First-principles data

Task: estimate the HSE06 result for O6 P2 Ra1 [P-31m].
Answer: calculated Eg (direct) 6.411 eV, Hill shear modulus 80.89 GPa, E_VRH 206.2 GPa, second-order elastic constant C11 357.3 GPa, second-order elastic constant C12 104.8 GPa and second-order elastic constant C13 57.63 GPa